First-principles data

## α-quartz silicon(IV) oxide (P3$_2$21, #154), O–Hf defect pair ($\mathrm{O_{i}}$–$\mathrm{Hf_{Si}}$), charge +2, spin 1, about C1 symmetry, nucleus: O with 2 Si at 1.62 Å, 2.78 Å from the atom with the most spin
r2SCAN on HSE06 geometries results
oxygen-17 quadrupole coupling constant (QCC): -4.96 MHz
Voronoi spin population of the atom: 0.021 electrons

## amorphous 2:1:3 indium-gallium-zinc oxide, O atom (bonded to 1 In and 3 Zn; 2.64 Å from the defect) at interstitial H (charge -1; as H on metal; nearest metals Ga at 1.6 Å, Zn at 1.9 Å, Zn at 3.1 Å, In at 3.2 Å and In at 3.3 Å)
DFT-r2SCAN results
remark: such values missed their lab check; a learned potential made the glass; usually not the lowest form at this charge; includes a lasting rearrangement of the glass
¹⁷O quadrupolar coupling constant C_Q: -1.79 MHz
electric field gradient asymmetry parameter: 0.50

## transition state 1 in the aqueous-phase Sn–O scission of the SnO$_2$ model cluster Sn(OH)$_3$-OSn(OH)$_3$ by HF, 6 further explicit waters, etchant at 1 mol/L, a path on which the metal first binds the new group; at this point: Sn-F forms and 2 H transfers
ωB97M-V/SMD//B3LYP-D4 results
Wiberg index of the scissile Sn–O bond to the leaving group: 0.42
q$_{IAO}$(central Sn): 1.97 e
IAO partial charge of the leaving oxygen atom: -0.86 e
Wiberg bond order of the Sn–F bond being formed: 0.04

## decomposition of surface-bound OCFO to surface-bound CFO and oxygen adatom on Ir(100)
rev-vdW-DF2 results
remark: this method missed its lab check
forward activation barrier from the adsorbed reactant: 0.67 eV

## decomposition of surface-bound CH$_3$CH$_2$CH$_2$CH to surface-bound CH$_3$CH$_2$CH$_2$C and hydrogen adatom on Rh(100)
harmonic transition-state theory on rev-vdW-DF2 results
remark: this method missed its lab check on barriers
log10(k$_f$/s⁻¹) at 200 °C: 13.0
log10(k$_f$/s⁻¹) at 300 °C: 13.1
log10(k$_f$/s⁻¹) at 400 °C: 13.1
log10 k$_b$ (s⁻¹ per site, unit coverages) at 300 °C: 5.2

## the second transition state in the aqueous cleavage of the Ge-O bond of Ge(OGeH3)2(OH)-OGeH3 (a cluster model of GeO2) by HCl, 3 further explicit waters, etchant at 1 mol/L, its parts already together, associative path; at this point: Ge-O breaks
ωB97M-V/SMD//B3LYP-D4 results
Wiberg index of the scissile Ge–O bond to the leaving group: 0.13
q$_{IAO}$(central Ge): 1.58 e
IAO partial charge of the leaving oxygen atom: -0.84 e

## amorphous oxide of In and Zn in the atomic ratio 2:1, O atom (bonded to 2 In and 2 Zn; 4.00 Å from the defect) at interstitial H (charge -1; as H on metal; nearest metals Zn at 2.0 Å, In at 2.0 Å, Zn at 2.0 Å, Zn at 2.3 Å and Zn at 3.1 Å)
DFT-r2SCAN results
remark: such values missed their lab check; a learned potential made the glass; it may ionize in a larger cell; usually not the lowest form at this charge; the sign means little, as η is near 1
¹⁷O quadrupolar coupling constant C_Q: 1.84 MHz
electric field gradient asymmetry parameter: 0.95

## short-circuited Au(001)/PbTiO$_3$(001)/Au(001) capacitor with a tetragonal P4mm film, film of 16 cation planes, TiO$_2$ (bottom) and PbO (top) terminations, fcc Au electrodes coherently strained to the film, sharp interfaces, monodomain, spontaneously switched from P down to P up
r2SCAN+rVV10 results
remark: not checked against measurements; the electrode is strained by up to 5.7%
out-of-plane E-field in the film (negative if depolarizing): -2.4 MV/cm